Computed values

* BiRuSe [P21/c], Ru vacancy: r2SCAN with HSE06 band edges (remark: further charges may be stable) unpaired electrons (charge +1) 1, unpaired electrons (charge 0) 0.00, unpaired electrons (charge -1) 1, unpaired electrons (charge -2) 0.00
* GdₓY₁₋ₓNbO₄ (x = 0.625) [No. 15], random alloy: HSE06 computed band gap 5.24 eV
* NaGe3P3 [Pmc21], (010) surface, ending in NaP over Ge: r²SCAN tensile surface stress averaged over directions 0.2 N/m
* C [Fd-3m], Ge on C's site next to Mg on C's site: HSE06 binding energy (positive if they attract) (Fermi level at the valence band's top) 1.92 eV, binding energy (positive if they attract) (Fermi level at mid-gap) 2.21 eV, binding energy (positive if they attract) (Fermi level at the conduction band's bottom) -1.63 eV, binding energy (positive if they attract) (between neutral defects) 2.76 eV
* SnGaCuS₄(1 0 0) surface [No. 82], terminated by a half layer of S, with a half layer of S and CuGaSn beneath, from the bulk band edges: r²SCAN electron affinity 4.77 eV
* chalcopyrite AlCuSe₂(1 0 2) surface, AlCuSe2-terminated, with AlCuSe2 beneath: r²SCAN filled surface states above valence top 0.21 eV, empty surface states below conduction bottom 0.40 eV, tensile surface stress averaged over directions 0.5 N/m
* Sr7GeN6 [Pbcn], Sr vacancy, site 8d at 0.04 0.24 0.52: r2SCAN with HSE06 band edges emission width at 300 K (electron capture at charge -1) 0.36 eV
* beta-Si3N4 [P63/m], C on Si's site next to C on Si's site: PBE0 (remark: C_Si–C_Si(-4) may not be converged) transition level above valence band (-2/-4) 4.95 eV
* CuGaSeS [I212121], Cu on Ga's site: HSE06 transition level above valence band (-1/-2) 0.94 eV, transition level below conduction band (-1/-2) 0.80 eV
* Sb₂Se₃ [No. 12], Sb vacancy (V_Sb), 4i, frac. coords. 0.11 0 0.45, growth conditions minimizing the defect's E_form: r2SCAN+rVV10 with HSE06 band edges formation energy with Fermi level in mid gap 0.20 eV
* epsilon-Mn₄N, dilute Cu solute: r²SCAN (remark: it replaces Mn; with a chemical potential of -0.04 eV for the replaced atom) heat of solution from its element -0.22 eV
* rhombohedral perovskite GaLaO₃, antisite La on the Ga sublattice (La_Ga), at the defect's most favorable μ limit: r2SCAN with HSE06 band edges formation energy with Fermi level at valence band top (charge +2) 3.04 eV, formation energy with Fermi level at valence band top (charge +1) 3.14 eV, formation energy with Fermi level at valence band top (charge 0) 4.17 eV, formation energy with Fermi level at valence band top (charge -1) 9.46 eV, formation energy with Fermi level at valence band top (charge -2) 15.15 eV
* PNF2 [Cmc21], interstitial H, in the growth that favours it most: r2SCAN+rVV10 with HSE06 band edges formation energy with Fermi level at valence band top (charge +1) -1.76 eV, formation energy with Fermi level at valence band top (charge 0) 2.80 eV, formation energy with Fermi level at valence band top (charge -1) 6.32 eV
* AgF(101̄1) surface [No. 194], terminated by a half layer of F, with Ag beneath: r²SCAN outer atoms move out from slab middle (F) -0.39 Å
* ordered Mg₀.₂₅Zn₀.₇₅O [No. 31], Li dopant on a Mg site (Li_Mg): r2SCAN with HSE06 band edges (remark: further charges may be stable) transition level above valence band (0/-1) 0.83 eV, transition level below conduction band (0/-1) 2.37 eV
* ZnNaP [No. 129], O dopant on a P site (O_P): HSE06 transition level above valence band (+1/-1) 1.34 eV, transition level below conduction band (+1/-1) 0.43 eV
* NbGaBa₂O₆ [No. 225], N dopant on an O site (N_O): r2SCAN with HSE06 band edges emission width at 300 K (electron capture at charge 0) 0.67 eV
* Sr5SeS4 [C2/m], interstitial H: DD-RSH-CAM transition level above valence band (+1/-1) 2.59 eV, transition level below conduction band (+1/-1) 1.48 eV
* ordered GeTe₀.₇₅Se₀.₂₅ [No. 160], Ni dopant on a Ge site (Ni_Ge), Wyckoff position 9b at (0.16, 0.84, 0.33), most favourable chemical potential limit for the defect: r2SCAN+rVV10 with HSE06 band edges formation energy with Fermi level at valence band top (charge +1) 0.69 eV, formation energy with Fermi level at valence band top (charge 0) 0.42 eV, formation energy with Fermi level at valence band top (charge -1) 0.73 eV, formation energy with Fermi level at valence band top (charge -2) 0.82 eV
* antifluorite Na₂Se [No. 225], N dopant on a Se site (N_Se): r2SCAN+rVV10 with HSE06 band edges unpaired electrons (charge +2) 1, unpaired electrons (charge +1) 2, unpaired electrons (charge 0) 1, unpaired electrons (charge -1) 0.00
* CdTlSb [Pnma], (101) surface, ending in 2 Tl over Sb: r2SCAN+rVV10 tensile surface stress averaged over directions 0.4 N/m
* ScY₂N₃ [No. 164], C dopant on a N site (C_N), 2d (1/3, 2/3, z) with z = 0.85: r2SCAN with HSE06 band edges zero phonon line (hole capture at charge -1) 0.62 eV, relaxation energy (hole capture at charge -1) 0.34 eV, mean phonon energy (hole capture at charge -1) 49 meV, lower bound on the Huang Rhys factor (hole capture at charge -1) 6.9, classical barrier to nonradiative capture (hole capture at charge -1) 0.06 eV
* Ga₃Ir(1 0 0) surface [No. 136], terminated by 2 Ga, with 2 Ga and Ir beneath, from the bulk band edges: HSE06 ionization energy 4.47 eV
* Al₃PdNiCoZr₃(112̄0) surface [No. 174], terminated by 2 Al, with CoNiPd beneath and, on the other side, Al-terminated, with Zr beneath: r²SCAN mean surface energy 2.03 J/m², mean tensile surface stress averaged over directions 1.4 N/m
* 4H-SiC, W dopant on a Si site (W_Si), Wyckoff site 2a, x = 0, y = 0, z = 0: r2SCAN with HSE06 band edges zero phonon line (hole capture at charge 0) 1.80 eV, relaxation energy (hole capture at charge 0) 0.34 eV, mean phonon energy (hole capture at charge 0) 91 meV, lower bound on the Huang Rhys factor (hole capture at charge 0) 3.8, classical barrier to nonradiative capture (hole capture at charge 0) 1.54 eV, emission peak if radiative (hole capture at charge 0) 1.46 eV
* Ba6Mg7F26 [Immm], (123) surface, ending in half a plane of F over F, 2 F, F, half a plane of F and MgF5, from the bulk band edges: r²SCAN electron affinity 0.53 eV
* CeB2C [R-3m], (0001) surface, ending in half a plane of Ce over Ce and B6C3: r²SCAN tensile surface stress averaged over directions 1.0 N/m
* MgAg₂GeO₄ [No. 82], Al dopant on a Mg site (Al_Mg), host decomposition products as atomic reservoirs: r2SCAN with HSE06 band edges (remark: further charges may be stable) formation energy with Fermi level in mid gap -0.05 eV
* ordered Hg₀.₅Cd₀.₅Te(0 1 0) surface [No. 8], HgCdTe₂-terminated, with HgCdTe₂ beneath, from the bulk band edges: r2SCAN+rVV10 electron affinity 4.93 eV
* ZnBaP₂O₇(1 0 0) surface [No. 2], O-terminated, with O and BaZnO beneath: r²SCAN filled surface states above valence top 0.53 eV, tensile surface stress averaged over directions 0.5 N/m
* DyOF [No. 166], self-trapped hole: r²SCAN trapping energy 0.93 eV, level above valence band 2.67 eV, distortion energy 1.74 eV, hopping barrier 0.15 eV
* K₂GeSe₃ [No. 2], As dopant on a Se site (As_Se), lattice site 2i, frac. coords [0.28, 0.96, 0.47]: r2SCAN+rVV10 with HSE06 band edges unpaired electrons (charge +1) 0.00, unpaired electrons (charge 0) 1, unpaired electrons (charge -1) 0.00